monoclinic HfO2 in P21/c, W on Hf's site next to interstitial H / HSE06 (remark: shallow levels aren't counted) / most positive stable net charge: 3 e
monoclinic zirconia in P21/c, monoclinic, silicon-on-zirconium substitution neighboring a calcium-on-zirconium substitution / HSE06 (remark: the host may rearrange around Ca_Zr–Si_Zr(0); shallow levels aren't counted) / most positive stable net charge: 0 e